one-shot HSE06 on r2SCAN+rVV10 orbitals and geometries predicts that a free-standing (-111) slab of monoclinic (P21/c) HfO2 with 2 cation layers (nothing adsorbed on either face) (remark: this method missed its lab check; the k-mesh can miss a band edge) has an ionisation energy (from the bulk band edge, mean of both faces) of 7.83 eV.
r2SCAN+rVV10 gives an antipolar Pbca Hf0.5Zr0.5O2 (010) slab in vacuum (6 cation layers) (indexed on a 10.0 × 5.2 × 5.1 Å cell, Hf and Zr in alternate planes, in-plane lattice relaxed, with areas as cut, bare) (remark: the same calculation in HSE06 missed its lab check; the k-mesh can miss a band edge) an ionisation energy (from the bulk band edge, face with the higher vacuum level) of 9.11 eV and an ionisation energy (from the bulk band edge, face with the lower vacuum level) of 8.27 eV.
r2SCAN+rVV10 gives a free-standing (110) slab of monoclinic (P21/c) ZrO2 with 10 cation layers (nothing adsorbed on either face) (remark: not checked against measurements; the k-mesh can miss a band edge) an ionisation energy (mean of both faces) of 6.04 eV, an electron affinity (mean of both faces) of 1.86 eV and a calculated band gap (counting any surface states) of 4.19 eV.